First-principles data

- α-cristobalite SiO2(101) with 4.9 single silanols per nm², reaction O-Mg(C5H5)* + O3 → O-Mg(C5H5O3)* (oxidant's insertion; following O-H* + MgCp2 → O-Mg(C5H5)* + CpH; the grafted Mg is bonded to one O and one OH of the surface), 1.63 nm² cell: HSE06-D3(BJ)//r2SCAN+rVV10 (remark: not checked against measurements) precursor-state adsorption energy before reaction (negative = bound) -0.10 eV, ΔE_rxn from the separated reactants to the product, at the most favourable site found -1.53 eV
- clean Si(001)-2×1, reaction SiH3Cl(g) → SiH3* + Cl* (dissociative adsorption; the two halves go to facing atoms of two dimer rows) at whichever two nearby dimer atoms give the lowest path (bare Si and bare Si), 2.36 nm² cell: HSE06-D3(BJ)//r2SCAN+rVV10 (remark: not checked against measurements) precursor-state adsorption energy before reaction (negative = bound) -0.69 eV